Calculated properties

crystal  space group  case  functional  remark  result  experimental value
D03 Mn3Si (110)  -  7.9 Å thick film  DFT-PBEsol  doubtful: the run may have ended in a false, metastable or unconverged electronic or spin state  net spin moment 0.86 μ_B/atom  -
Li4Cl3Br  Cmmm  neutral lithium monovacancy (next to 1 Br and 5 Cl), relative to the pure elements, supercell of 32 atoms  DFT-PBE  -  energy of formation 4.31 eV  -
KSnO3  P4mm  -  DFT-r2SCAN  -  length of lattice vector a 3.781 Å; lattice parameter c 5.780 Å  -
Cu4BiAs2PS4  Pm  -  PET-MAD-S 1.6 (machine-learned potential)  -  atomic volume 20.0 Å³ per atom  -
beta-Si3N4 (0001)  -  7.3 Å thick film  MS2  -  CBM depth below vacuum 3.70 eV  Si3N4 (amorphous): electron affinity = 2.1 eV
CuRh2S4  I41/amd  -  DFT-PBE  doubtful  density of states N(E) averaged over approximately EF ± 0.4 eV 0.501 states/eV per atom  -
MnFeB2 (010)  Pmc21  12.1 Å thick film  DFT-PBE  -  density of states N(E) averaged over approximately EF ± 0.2 eV 0.531 states/eV per atom; spin polarisation of the electronic states near the Fermi level -28.34 %; largest on-site spin moment 2.306 Bohr magnetons  -
HfSiC2 (11-20)  P63mc  5.0 Å thick film  DFT (LDA)  doubtful: it includes the strain energy of another functional's geometry  surface energy γ 2.09 J/m^2  -
AlGa3Sb4  P3m1  -  MACE-MPA-0 (machine-learned potential)  doubtful: the cell and its end members may not have kept one structure  enthalpy of mixing ΔH_mix from the P63mc end members AlSb and GaSb -1.693 meV atom⁻¹  -
InGaScSb3  I4mm  indium-site zirconium, 1/5 substitution  DFT-r2SCAN  -  energy of substitution -0.74 eV  -
HfMoFe2Sb2  R3m  hafnium-site yttrium, 1/4 substitution  DFT-PBEsol  -  length of lattice vector a 4.202 Å; lattice parameter c 20.52 Å; ⟨d⟩ from the doped site to its 10 NNs 2.880 Å; relative variation of the volume per atom 1.624 %  -
HfZrSi2  -  (100) film, about 11 Å thick (on the ordered crystal's own axes), with Ti for the outermost Zr  DFT-r2SCAN  -  density of states N(E) averaged over approximately EF ± 0.2 eV 0.506 states/eV per atom  -
TiPbS2Se2  P3m1  lead-site niobium, 1/4 substitution  rev-vdW-DF2  doubtful  lattice parameter c 11.97 Å  -
SnSiO4 (100)  P-421m  4.5 Å thick film  DFT-PBE  doubtful: it includes the strain energy of another functional's geometry  surface energy γ 0.49 J/m^2  -
SrPd2As2  I4/mmm  -  SevenNet-0 (machine-learned potential)  -  atomic volume 20.5 Å³ per atom  -
monoclinic NaOH  P21/m  -  DFT-PBEsol  -  shortest interatomic distance d_min 0.984 Å  -